Simulation summary

When InAl₂Sb₃ (P3m1, #156) (at 4.5 GPa) is calculated with LDA, the computed lowest direct bandgap is 0.926 eV.